With r2SCAN, we obtain for lattice diffusion of Cl in Rh (remark: this method missed its lab check) a migration barrier of the pair of substitutional Cl and a vacancy on Rh sites of 2.29 eV and a migration barrier of the Cl interstitial or interstitialcy of 1.36 eV.